r2SCAN meta-GGA gives Ca2InRuO6 (calcium indium ruthenium oxide) (space group C2/m) an E_form of -2.20 eV per atom. r²SCAN+U+rVV10 gives K2Cu3Ge5O14 (space group P-1) a theoretical density of 4.46 g/cc and a signed distance to the hull of all other phases (positive above) of 26 meV atom⁻¹. r2SCAN meta-GGA predicts that the (001) surface of Sc3AsTe3 (space group P21/m) has a specific surface energy of 0.25 J/m². r²SCAN with the gap of HSE06, with independent particles predicts that tetragonal SrBi2Ta2O9 has an extinction coefficient κ of the film at a wavelength of 532 nm of 0.00 and a film refractive index at 532 nm of 2.32. r2SCAN meta-GGA gives Lu2AsTe (space group R-3m) a theoretical density of 9.15 g/cc, a signed distance to the hull of all other phases (positive above) of 26 meV atom⁻¹, a cohesive energy Ec of 5.01 eV per atom and an electronic density of states at the Fermi level N(EF) of 0.35 per eV per atom. Boltzmann equation in r²SCAN, with Bi's mass set to 74.9 gives AcBi (space group Fm-3m) (temperature: 300, mass of: Bi, mass: 74.9) (remark: without scattering by electrons; metallic, and in good metals electrons carry most of the heat; the lattice part leaves out scattering by electrons, so may be too high) a lattice thermal conductivity along the c axis at 300 K (BTE, r2SCAN, one element's mass modified) of 9.03 W/(m·K). r²SCAN+rVV10 gives wurtzite ZnS (space group P63mc) a κ_lat along the a axis at 300 K from the phonon Boltzmann equation in r2SCAN of 37.46 W/(m·K), a lattice thermal conductivity along the b axis at 300 K (BTE, r2SCAN) of 37.46 W/(m·K), a c-axis lattice thermal conductivity at 300 K from the Boltzmann transport equation with r2SCAN of 38.30 W/(m·K), a mean free path above which phonons carry half of the heat at 300 K (Boltzmann transport, r²SCAN) of 352.7 nm, a r2SCAN-BTE orientationally averaged lattice thermal conductivity at 300 K in the isotopically pure limit of 41.97 W/(m·K) and a Γ_4ph/Γ_total of heat-carrying phonons at 300 K (r2SCAN, BTE) of 23.8 %. As measured, ZnS (phase not stated) has a thermal conductivity of 27 W/(m K) (grade ZnS(m)). As measured, ZnS (wurtzite, P63mc) has a thermal conductivity of 27 W/(m K) (in the basal plane). Boltzmann equation in the hybrid HSE06 predicts that ZnAl2Te4 (zinc aluminum telluride) (space group I-4) (temperature: 300) has a direction-averaged lattice thermal conductivity κ_lat at 300 K from the HSE06 phonon BTE of 5.82 W/(m·K), a lowest directional lattice thermal conductivity at 300 K from the Boltzmann transport equation with HSE06 of 5.57 W/(m·K), a max/min LTC anisotropy at 300 K (DFT-HSE06 + BTE) of 1.14, a HSE06-BTE average phonon linewidth normalized by frequency at 300 K of 0.76 % and a ratio of coherences' conductivity κC to total lattice thermal conductivity at 300 K (Boltzmann equation, HSE06) of 0.62 %. HSE06 hybrid DFT predicts that half-Heusler ScNiBi (space group F-43m) has a calculated E_gap of 0.27 eV. r2SCAN meta-GGA predicts that AuBe5-type ZrNi5 (space group F-43m) has a theoretical density of 8.70 g/cc, a signed distance to the hull of all other phases (positive above) of 0 meV atom⁻¹, a cohesive energy Ec of 5.13 eV per atom and an electronic density of states at the Fermi level N(EF) of 0.68 per eV per atom. r²SCAN+U+rVV10 predicts that Ge2MoO6 (space group C2/c) has an E_form of -1.84 eV per atom. r2SCAN meta-GGA gives Zr2O(AsO4)2 (space group C2/m) an E_form of -2.46 eV per atom. r²SCAN+rVV10 gives Cs3Bi7Se12 (space group Cm) an E_form of -0.72 eV per atom. r²SCAN with independent particles and HSE06's gap gives MoTeSe (space group P-3m1) a variation of the optical absorption onset with polarisation of 0.27 eV, an ε∞ (IPA) of 14.53, a maximum theoretical power conversion efficiency (PCE) of a solar absorber layer 500 nm thick of 12.7 % and an absorption coefficient at 589 nm of 27.81 per μm. r2SCAN meta-GGA gives Hf3GaC (hafnium gallium carbide) (space group Cmcm) a total magnetic moment per atom of 0.00 μB/atom. r²SCAN, for the best-conducting or the mean polarisation predicts that Sc8InS4 (scandium indium sulfide) (space group I4/m) (remark: above a zero of ε1 at 0.41 eV that is too damped to count) has a lowest plasmon energy ħω_p (highest-conductivity or averaged polarization) of 16.70 eV.